First-principles data

We ran LAK on an N vacancy in a TiN(001)/monoclinic HfO2(010)/TiN(001) stack (in the electrode, 4.2 Å from interface 1, coordinated by 6 Ti, 9.4×10¹³ cm⁻²) (remark: one site in one model; not checked against measurements) and found that its formation energy at the electrode's Fermi level (against N2 molecules) is 2.67 eV.
We ran ωB97M-V/SMD//B3LYP-D4 with no outer waters on the aqueous conversion of [Ti(HCO3)(OH)3(H2O)2] (distorted octahedral, singlet, ligand bound by 1 O, protonated at O) to [Ti(CO3)(OH)2(H2O)2] (octahedral, singlet, ligand bound by 2 O) (balanced by liquid water; ligand, in any protonation state: carbonate) (remark: not checked against measurements) and found that its standard Gibbs energy change at 25 °C is -3.8 kJ/mol.